First-principles data

crystal, case, functional, remark, mean energy of the majority-spin Nb d level in the conduction band (above the valence band edge) [eV], bottom of the majority-spin Nb d level in the conduction band (above the valence band edge) [eV], top of the majority-spin Nb d level in the conduction band (above the valence band edge) [eV], filling of the majority-spin Nb d level in the conduction band [%], share on Nb of the majority-spin Nb d level in the conduction band [%]
InGaZnO4 (R3m) with Nb on 25% of the Zn sites (3.1×10²¹ cm⁻³), "crystal with Ga and Zn in separate layers, periodic array of neutral dopants, at the undoped r2SCAN lattice, no spin-orbit coupling", HSE06 on r²SCAN geometries, not checked against measurements; the valence band edge is ill-defined, 3.37, 3.27, 3.47, 100, 79
β-Ga2O3 (C2/m) with Nb on 8.33% of the Ga sites (3.2×10²¹ cm⁻³), "periodic array of neutral dopants, site beside 6 O, at the undoped r2SCAN lattice, site symmetry m, no spin-orbit coupling", HSE06 on r²SCAN geometries, not checked against measurements, 6.38, 6.33, 6.46, 0.0, 76